First-principles data

Compound  Symmetry  System  Functional  Result
Sr₂AuN  R3̄m, rhombohedral  -  rev-vdW-DF2  computed Eg^dir 0.575 eV
(1 1 0) MnNi₂Zn surface  Fm3̄m, cubic  6.0 Å film  HISS  computed bandgap energy 0.0 eV